Calculated properties

Within r2SCAN with spin–orbit coupling, electrons as charge carriers in AuRbTe [Pmma, no. 51] (remark: The undoped crystal's own electrons and holes change the coefficient by 10 μV/K or more up to 10¹⁸ per cm³ at 900 K, and the second set's often at heavier doping and lower temperature too. Those values hang on the gap, and on giving electrons and holes the same relaxation time. r2SCAN usually makes a gap too narrow. HSE06 gives these bands a gap of 1.40 eV) is found to have a Seebeck coefficient at 900 K (doping 1e+18 per cm³) of -537 μV/K, a Seebeck coefficient at 900 K (doping 1e+19 per cm³) of -352 μV/K and a Seebeck coefficient at 900 K (doping 1e+20 per cm³) of -166 μV/K. Within r2SCAN with spin–orbit coupling, free holes in AgO6SbSr2 [P21/c, no. 14] (remark: The undoped crystal's own electrons and holes change the coefficient by 10 μV/K or more up to 10¹⁸ per cm³ at 900 K, and the second set's often at heavier doping and lower temperature too. Those values hang on the gap, and on giving electrons and holes the same relaxation time. r2SCAN usually makes a gap too narrow. HSE06 gives these bands a gap of 2.50 eV) is found to have a Seebeck coefficient at 900 K (doping 1e+18 per cm³) of 724 μV/K, a Seebeck coefficient at 900 K (doping 1e+19 per cm³) of 641 μV/K, a Seebeck coefficient at 900 K (doping 1e+20 per cm³) of 444 μV/K and a Seebeck coefficient at 900 K (doping 1e+21 per cm³) of 248 μV/K. Free holes in paralstonite BaC2CaO6 was studied in HSE06 with spin–orbit coupling, where its Seebeck coefficient at 900 K (doping 1e+18 per cm³) equals 779 μV/K, its Seebeck coefficient at 900 K (doping 1e+19 per cm³) equals 581 μV/K, its Seebeck coefficient at 900 K (doping 1e+20 per cm³) equals 382 μV/K and its Seebeck coefficient at 900 K (doping 1e+21 per cm³) equals 180 μV/K. Free holes in CaP6Sr8 [R-3, no. 148] was studied in r2SCAN with spin–orbit coupling (remark: The undoped crystal's own electrons and holes change the coefficient by 10 μV/K or more up to 10¹⁸ per cm³ at 900 K, and the second set's often at heavier doping and lower temperature too. Those values hang on the gap, and on giving electrons and holes the same relaxation time. r2SCAN usually makes a gap too narrow. HSE06 gives these bands a gap of 1.23 eV), where its Seebeck coefficient at 900 K (doping 1e+18 per cm³) equals 486 μV/K, its Seebeck coefficient at 900 K (doping 1e+19 per cm³) equals 410 μV/K, its Seebeck coefficient at 900 K (doping 1e+20 per cm³) equals 221 μV/K and its Seebeck coefficient at 900 K (doping 1e+21 per cm³) equals 70 μV/K.